SiO₂(101) (α-cristobalite, single SiOH: 4.9 nm⁻²), C atom (in C3H8AlO2; bonded to H, O and 2 C) of the adsorbed product of the step O-AlMe(OiPr)* + H2O → O-Al(OH)(OiPr)* + CH4 (earlier: AlMe2(OiPr) monomer binds at O-H and loses Me as CH4), surface coverage 0.61 nm⁻² by HSE06 ΔSCF on r²SCAN+rVV10 geometries (remark: its lab check passed, but had no case like this; the product may have lower forms) => binding energy E_b of the carbon 1s level with respect to the vacuum level of the surface without adsorbates (calibrated to one measured line) 291.77 eV
amorphous HfO₂ with a surface OH density of 6.7 nm⁻², C atom (bonded to 3 H and C) of intact adsorbed SiMe3(OEt), surface coverage 0.84 nm⁻² by r²SCAN ΔSCF on r²SCAN+rVV10 geometries (remark: its lab check passed, but had no case like this; one small patch, and a learned potential made the glass) => binding energy E_b of the carbon 1s level with respect to the vacuum level of the surface without adsorbates (calibrated to one measured line) 289.75 eV
gaseous (tert-butylimido)tris(diethylamido)tantalum (Ta(NtBu)(NEt2)3), C atom (bonded to 3 H and C; C-C 1.52 Å; one of 6 alike), isolated molecule by RPBE ΔSCF on r²SCAN+rVV10 geometries (remark: its lab check passed, but lacked some of these elements) => C 1s core ionization energy (vacuum-level reference, calibrated using one measured peak) 289.95 eV, C 1s binding energy shift relative to C bonded to 4 H in gas-phase CH₄ -0.89 eV
hydroxylated α-Al₂O₃(0001) termination with 15.3 μ-OH/nm², C atom (in C8H10O2Ru; bonded to 3 C and Ru; one of 2 alike) of the adsorbed product of the step Ru(dmbd)(CO)3 → Ru(dmbd)(CO)2* + CO (dmbd = 2,3-dimethylbutadiene), surface coverage 0.73 nm⁻² by PBEsol ΔSCF on r²SCAN+rVV10 geometries (remark: its lab check passed, but had no case like this; the product may have lower forms) => binding energy E_b of the carbon 1s level with respect to the vacuum level of the surface without adsorbates (calibrated to one measured line) 289.93 eV
monoclinic ZrO₂(1̄11) hydroxylated to 4.5 bridged OH groups/nm², C atom (in C9H17N2O3Zr; bonded to H, O and 2 C; one of 2 alike) of the adsorbed product of the step O-Zr(C5H5)(NMe2)2* + O3 → O-Zr(NMe2)2(C5H5O3)* (earlier: ZrCp(NMe2)3 binds at O-H and loses NMe2 as HNMe2), surface coverage 0.75 nm⁻² by HSE06 ΔSCF on r²SCAN+rVV10 geometries (remark: its lab check passed, but had no case like this; the product may have lower forms) => binding energy E_b of the carbon 1s level with respect to the vacuum level of the surface without adsorbates (calibrated to one measured line) 291.20 eV
Ru(0001)-p(2×2)-O (θ = 1/4, hcp sites), C atom (bonded to 2 H, C and S) of intact adsorbed BuSH, surface coverage 0.99 nm⁻² by PBEsol ΔSCF on r²SCAN+rVV10 geometries (remark: its lab check passed, but had no case like this) => binding energy E_b of the carbon 1s level with respect to the Fermi energy after calibration to one experimental line 284.87 eV
Ir(111) surface with a 1/4 ML (2×2) oxygen overlayer in fcc hollow sites, C atom (bonded to 3 H and N; one of 8 alike) of intact adsorbed Ti(NMe2)4, surface coverage 0.98 nm⁻² by PBEsol ΔSCF on r²SCAN+rVV10 geometries (remark: its lab check passed, but had no case like this; partly dissociated, with a bond stretched by over 18%) => binding energy E_b of the carbon 1s level with respect to the Fermi energy after calibration to one experimental line 284.54 eV
gaseous N,N-dimethylpropylamine (NMe2Pr), C atom (bonded to 3 H and C), isolated, in vacuum by RPBE ΔSCF on r²SCAN+rVV10 geometries => C 1s core ionization energy (vacuum-level reference, calibrated using one measured peak) 290.27 eV, C 1s binding energy shift relative to C bonded to 4 H in gas-phase CH₄ -0.57 eV